{"formula": "Fr6At2Br3", "sg": "C2/m", "xc": "r2SCAN+rVV10", "magnetisation [T]": 0.014, "spin polarisation at Fermi level [%]": 62}
{"formula": "Na2LiTiCl6", "sg": "#1", "xc": "r2SCAN+U", "magnetisation [T]": 0.052}